formula, space group, system, functional, remark, result
cobalt, #225, "ledge along [010] on the (100)-oriented surface, no reconstruction, monolayer-high, from the (301) vicinal surface with 5.2 Å wide terraces", DFT-PBEsol, such dipoles came out smaller than the few measured ones, step-induced dipole moment μ per edge repeat (μ > 0 lowers the work function) 0.172 D
amorphous In-Ga-Zn oxide (In:Ga:Zn = 10:1:1), -, "In atom (bonded to 5 O at 2.09 to 2.30 Å), defect-free, quenched sample 6", r²SCAN with semicore states, "such values missed their lab check, which had only other elements; a learned potential made the glass", ¹¹⁵In quadrupolar coupling constant C_Q -287 MHz
"indium gallium oxide (amorphous, 2 In per 1 Ga)", -, "O atom (bonded to 3 Ga; 2.42 Å from the defect) at interstitial H (charge +1; as a hydroxyl; nearest metals Ga at 2.4 Å, In at 2.6 Å, Ga at 2.7 Å, In at 2.7 Å and Ga at 2.8 Å)", HSE06 on r²SCAN geometries, such values missed their lab check; a learned potential made the glass, ¹⁷O C_Q 5.53 MHz
gallium nitride, -, "vacancy on the Ga sublattice next to Fe on the Ga site, total magnetic moment 2 μB for q = 0 and 3 μB for q = -1", HISS + one-dimensional multiphonon theory with HSE06 coupling, "the spin is unsure; may be a broken-symmetry spin state; from an extrapolated curve; other routes probably dominate; such values missed their lab check badly, and real capture can be far faster", "direct MPE electron capture cross section at 300 K (initial charge 0) 1.6e-24 cm²; direct multiphonon-emission cross section for valence-band hole capture at 300 K, q = -1 1.1e-18 cm²"
bare m-HfO2(-111) surface, -, "surface O atom (bonded to 2 Hf, and to Mo of the adsorbate; 0.1 Å above the adsorbate-free surface's top heavy atom) beside intact adsorbed MoOCl4, coverage = 0.76/nm2", r²SCAN on r²SCAN+rVV10 geometries, -, "ground-state q_Bader(O) -1.10 e; net Bader charge of the core-ionized oxygen atom, core-hole charge included -0.74 e"
magnesium oxide, -, "vacancy on the Mg sublattice next to B on the Mg site, charge 0, spin 1/2, about Cs symmetry, nucleus: O with 5 Mg at 2.13 to 2.23 Å, with the most spin", hybrid DFT (HSE06), "HSE06, which gave the structure, may spread the hole too far", ¹⁷O isotropic hyperfine coupling constant -44.6 MHz; anisotropic ¹⁷O hyperfine coupling constant b (A∥ = a + 2b) -115 MHz; C_Q(¹⁷O) -14.6 MHz; EFG asymmetry parameter η 0.03; ∫(ρ↑ − ρ↓) dV over the atom's Voronoi cell 0.779 electrons; s-orbital spin population in the atom's PAW sphere 0.011 electrons
polar orthorhombic (Pca21) ZrO2 with In on 6.25% of the cation sites and compensating vacancies on 1.56% of the O sites, -, "(111) film at +2% biaxial strain, one quasi-random Zr30In2O63 cell, uniform polarization reversal with the polar and spacer layers swapping roles", HSE06 on r²SCAN+rVV10 geometries, -, calculated energy gap (at the transition state) 5.12 eV
IGZO, #10, "Li on the Zn site next to Al on the Ga site, no cation disorder, net spin moment per supercell 1 μB in charge state 0 and 0 μB in charge state -1", HISS, "the pair isn't bound at some charges; such barriers missed their lab check, and real ones can be far lower", "classical barrier to electron trapping by the defect in charge state 0, from configuration-coordinate curves 0.40 eV"
Q³ α-cristobalite SiO2(101) surface (4.9 SiOH nm⁻²), -, "band of the bend of OH bonded to Hf and Si (one mode per cell) at the reacting site before the step O-HfBr3* + H → O-HfBr2* + HBr (earlier: HfBr4 binds at O-H and loses Br as HBr), 1.6 nm² per periodic cell", rev-vdW-DF2, not checked against measurements, IR band intensity per simulation cell (electric field along the surface normal) 100 km/mol
"hydroxylated monoclinic ZrO2(-111), with 2.3 terminal OH, 2.3 bridging OH and 2.3 H2O per nm²", -, "reaction O-H* + WF6 → O-WF5* + HF (first ligand exchange), 1.33 nm² cell", r²SCAN+rVV10, -, ZPE correction to the pre-reaction adsorption energy 0.10 eV; ZPE correction to the reaction energy from separated reactants to separated products -0.05 eV
ruthenium, #194, "under (10-11)[-12-10] shear, all other stress components relaxed", DFT (r2SCAN), -, initial shear modulus 201 GPa
"(K,Nb)-substituted perovskite CaTiO3 with 1 K_Ca and 1 Nb_Ti in a 8-f.u. cell", -, "one SQS realization, zero-stress geometry, s.g. P1, a ≤ b ≤ c in pseudocubic notation", DFT-PBEsol, not checked against measurements; the perovskite cell's tilts and polarity may come from its cation order, average inter-octahedral bond angle at the shared anions 155.7 °; maximum lattice angle deviation from 90° 0.9 °
gaseous RhCp(NCMe)⁺, -, "rearranged, cation of: (acetonitrile)(cyclopentadienyl)rhodium", ωB97M-V//ωB97X-D3(BJ), -, spin multiplicity of the ground state 2
decomposition of surface-bound SiH2SiH2 to 2 surface-bound SiH2 fragments on cobalt/silicon-terminated CoSi2(110), -, -, RPBE//rev-vdW-DF2, not checked against measurements, ΔE_r (each adsorbed species calculated separately) 0.39 eV
gaseous CuClBr, -, name: bromochlorocopper, G0W0@ωB97X-D3(BJ)//ωB97X-D3(BJ), not checked against measurements, "ionisation energy of occupied level 1, counted from the highest, degenerate levels grouped 10.8 eV; ionisation energy of occupied level 2, counted from the highest, degenerate levels grouped 10.9 eV; ionisation energy of occupied level 3, counted from the highest, degenerate levels grouped 11.1 eV; ionisation energy of occupied level 4, counted from the highest, degenerate levels grouped 11.4 eV; ionisation energy of occupied level 5, counted from the highest, degenerate levels grouped 11.8 eV; ionisation energy of occupied level 6, counted from the highest, degenerate levels grouped 12.1 eV"
silicon, -, "substitutional Se atom next to a substitutional B atom, minimum-energy configuration at every charge state", DD-r²SCAN, -, "relaxation volume in charge state +1 with the Fermi level at the valence band maximum -10.2 Å3; relaxation volume for q = +1, E_F at the CBM -13.0 Å3; biaxial strain coefficient of the formation energy ((001) plane, tensile strain positive) in charge state +1, Fermi energy at the valence-band maximum 80 meV/%; lowest slope of formation energy vs. tensile strain among defect orientations, uniaxial stress along [110], charge +1, Fermi level at the valence band maximum 23 meV/%; max ∂E_form/∂ε for [110] uniaxial stress, tension positive, maximum taken over orientations, charge state q = +1, ε_F = VBM 52 meV/%"
isolated Sb adatom at a close-packed step edge of Ag(100), -, -, DFT-PBEsol, not checked against measurements, "E_ad at the lower side of the step edge (isolated-atom reference, negative = stable) -3.772 eV"
the reactant complex of the gas-phase protolysis AlH(CH3)2 + CH3C(O)OH → AlH(CH3C(O)O)(CH3) + CH4, -, singlet, PBE0-D3(BJ)//ωB97X-D3(BJ), not checked against measurements, enthalpy change from the free reactants at 298 K -94.4 kJ/mol
intermediate of the gas-phase oxidative addition Ir(acac) + CH4 → IrH(acac)(CH3), -, "singlet, with both the old and the new bonds; acac: acetylacetonate", ωB97X-D3(BJ), -, r(C–H) of the scissile bond 1.19 Å; bond order (Mayer) of the C–H bond broken on going from reactants to products 0.69; iridium–carbon distance for the bond that the reaction forms 2.34 Å; Mayer bond order (MBO) of the Ir–C bond created during the reaction 0.33; iridium–hydrogen distance for the bond that the reaction forms 1.75 Å; Mayer bond order (MBO) of the Ir–H bond created during the reaction 0.35
unmodified copper (100), -, "ordered monolayer of the phosphonic acid C6H2F5O3P (R-PO(OH)2 → RPO3H* + ½ H2, R = pentafluorophenyl)", optB88-vdW on rev-vdW-DF2 geometries, "not checked against measurements; a small difference, which magnifies errors", differential reaction energy per molecule from 2.63 to 3.16 molecules/nm² (negative = favorable) -3.1 eV; differential reaction energy per molecule from 3.16 to 3.94 molecules/nm² (negative = favorable) -3.1 eV
"Ge(100)-(2×1), with one H on each dimer atom", -, "etch step (*Ge)2(*GeH)Ge(CH3) + HF(g) → (*Ge)2GeF(CH3) + *GeH2 (HF breaking the Ge-Ge dimer bond), 1.28 nm² cell", HSE06-D3(BJ)//r²SCAN+rVV10 with a ωB97M-V cluster correction, r2SCAN+rVV10 missed its lab check on barriers, intrinsic activation barrier (referenced to the adsorbed reactants) 1.50 eV; transition-state energy minus the sum of the isolated reactant energies 1.34 eV; reverse activation barrier 1.78 eV
gas-phase dissociative electron attachment e⁻ + La(NH2)(NMe2)2 → La(NH2)(NMe2) + NMe2⁻, -, -, r²SCAN-D4//ωB97X-D3(BJ), not checked against measurements, 0 K thermochemical limit for the reaction 2.83 eV
amorphous In-Ga-Zn oxide (In:Ga:Zn = 3:2:1), -, "O atom (bonded to 3 In and 1 Zn; 3.24 Å from the defect) at an O vacancy holding one H (charge +1; as H on metal; the missing O was bonded to 1 In, 1 Ga and 1 Zn; nearest metals Ga at 1.8 Å, Zn at 1.9 Å, In at 2.3 Å, Ga at 3.2 Å and Ga at 3.5 Å)", DFT (r2SCAN), such values missed their lab check; a learned potential made the glass, ¹⁷O C_Q 3.04 MHz; EFG asymmetry parameter η 0.76
aluminum nitride, -, "native N interstitial next to Zr on the Al site, charge +1, spin 1/2, about C1 symmetry, nucleus: N with 1 N at 1.34 Å, 2 Al at 1.87 to 1.91 Å and 1 Zr at 2.16 Å, part of the defect, 1.34 Å from the atom with the most spin", r²SCAN on HSE06 geometries, "the sign means little, as η is near 1", e²Qq/h (¹⁴N) -3.04 MHz
scission of surface-bound CHCCO into surface-bound CHC and CO on Rh(100), -, -, optB88-vdW//rev-vdW-DF2, the same calculation in rev-vdW-DF2 missed its lab check, reaction barrier measured from the adsorbed reactant 0.44 eV
the second transition state in the aqueous cleavage of the Y-O bond of Y(OH)2(H2O)-OY(OH)2(H2O) (a cluster model of Y2O3) by HF, -, "3 further explicit waters, etchant at 1 mol/L, a path on which the metal first binds the new group; at this point: Y-O breaks", B3LYP-D4/C-PCM, -, imaginary-mode frequency ν_i (magnitude) 108 cm⁻¹
B-niobium pentoxide, #15, "Ag on the Nb site, Δμ_i = 0 for all elements, relative to the elemental phases", hybrid DFT (HSE06), a hybrid suits this metal reservoir poorly; not checked against measurements, E_form (E_F at midgap) 11.84 eV; defect charge state q (E_F at midgap) -3 e; ΔE_f(q = +5) with the Fermi energy at the VBM 6.02 eV; ΔE_f(q = +1) with the Fermi energy at the VBM 10.99 eV; ΔE_f(q = -3) with the Fermi energy at the VBM 17.96 eV; ΔE_f(q = -4) with the Fermi energy at the VBM 20.51 eV
gas-phase adduct of PtF6 with PH3 preceding protonolysis to Pt(PH2)F5 and HF, -, 2S+1 = 3, r²SCAN-D4//ωB97X-D3(BJ), not checked against measurements; strong spin-orbit coupling is left out, enthalpy change from the free reactants at 298 K -131.4 kJ/mol
"reaction of adsorbed TiBr2 with adsorbed hydrogen to form adsorbed TiBr and adsorbed HBr on Si/Ti-terminated C54-TiSi2(131), with cell axes ordered a < b < c", -, -, harmonic transition-state theory on rev-vdW-DF2, "this method missed its lab check on barriers; no saddle, and the path may rise further", "base-10 logarithm of the per-site forward rate constant in s⁻¹ at 200 °C and unit coverages -14.9; base-10 logarithm of the per-site forward rate constant in s⁻¹ at 300 °C and unit coverages -9.8; base-10 logarithm of the per-site forward rate constant in s⁻¹ at 400 °C and unit coverages -6.3; log10 of the reverse rate constant in s⁻¹ at 300 °C, per site at unit coverages 10.3"
bixbyite indium oxide, #206, "Y on the In site, In site with O coordination number 6 and average bond distance 2.19 Å, supercell moment 1 μB for charge +1, 0 μB for charge 0", HISS + one-dimensional multiphonon theory with HSE06 coupling, "the host also self-traps holes; from an extrapolated curve; such values missed their lab check badly, and real capture can be far faster", "direct multiphonon-emission cross section for valence-band hole capture at 300 K, q = 0 2.7e-16 cm²"
4H-silicon carbide, -, "vacancy on the Si sublattice next to B on the C site, hk configuration, Si(h) and C(k) sites, total magnetic moment 2 μ_B for q = -1 and 1 μ_B for q = -2", hybrid DFT (HSE06), "the same atoms are lower as another defect; the carrier changes its orbital on the way; from an extrapolated curve; such barriers missed their lab check, and real ones can be far lower", "classical barrier to electron trapping by the defect in charge state -1, from configuration-coordinate curves 0.13 eV"
ordered Hf0.5Zr0.5O2, #7, "La on the Zr site next to F on the O site, polar orthorhombic phase, Hf and Zr in alternate (001) planes, charge -1, spin 1/2, on the O site with 1 Hf and 2 Zr at a mean 2.11 Å, about C1 symmetry, nucleus: La with 7 O at 2.21 to 2.91 Å and 1 F at 2.45 Å, part of the defect, 4.02 Å from the atom with the most spin", DD-PBE0 on HSE06 geometries, hardly checked against measurements for such a metal; this charge is never the stable one; the isotropic part lacks core polarization, ¹³⁹La isotropic hyperfine coupling constant -1.01 MHz; anisotropic HF constant b of ¹³⁹La (defined by A∥ = a + 2b) 0.16 MHz